formula, case, functional, remark, "E_seg, 9th → 1st (outermost) layer (negative if favorable) [eV]", "second-layer (first subsurface layer) segregation energy, referenced to the ninth layer, negative if favourable [eV]", "segregation energy from the ninth to the third atomic layer (between the dimer rows), negative if favourable [eV]", "E(layer 3, under a dimer row) − E(layer 9) [eV]", "ΔE(9→4) between dimer rows, negative when favorable [eV]", "ΔE_seg (L9 → L4, sub-dimer-row site), <0 favourable [eV]"
Si(001)-(2×1)-Br surface, "neutral Ge atom on Si's site, 2.36 nm² cell", RPBE//r2SCAN+rVV10, r2SCAN+rVV10 missed its lab check, 0.15, -0.02, -0.03, 0.02, -0.04, 0.04